Computed values

hexagonal manganese telluride (MnTe) (No. 186) (on the lattice of CdTe) was studied in HSE06 hybrid DFT, where its lowest optical phonon at the zone centre (negative if imaginary) equals 41.78 cm⁻¹.